Calculated properties

crystal	space group	theory	result
InGeBr3	R-3, rhombohedral	optB86b-vdW	net magnetization 0.00 μ_B/atom
AgAlI4	I-4, tetragonal	r²SCAN+rVV10	atomic volume 38.4 A^3/atom